Computed values

Ba₂BiNbO₆ [No. 146]
functional: DFT (PBE)
average volume per atom: 16 Å³/atom

Li₂CeSi₂ [No. 139]
functional: DFT (PBE)
maximum atomic magnetic moment μ_max: 0.70 Bohr magnetons
μ_0M_s: 0.00 T
magnitude of the spin polarization at the Fermi level: 0.0 %
energetic preference for ferromagnetism over the lowest-lying alternative ordering: -16 meV per magnetic atom

Na₆PdI₈ [No. 12]
functional: r2SCAN+rVV10
theoretical minimum direct band gap: 1.26 eV

cobalt pentlandite (Co₉S₈)
functional: DFT (r2SCAN)
remark: the magnetic order is undecided
maximum atomic magnetic moment μ_max: 0.23 Bohr magnetons
μ_0M_s: 0.00 T
magnitude of the spin polarization at the Fermi level: 0.0 %
energetic preference for ferromagnetism over the lowest-lying alternative ordering: 0.0 meV per magnetic atom